| Compound | Space group | Theory | Remark | ω_max(Γ) [cm^-1] |
|---|---|---|---|---|
| Mo1 Nb1 W2 | F-43m | PET-OMAD-S (machine-learned potential) | without LO-TO splitting | 238 |
| Cu4 Pd1 Sr1 | P-6m2 | HSE06 | without LO-TO splitting | 221 |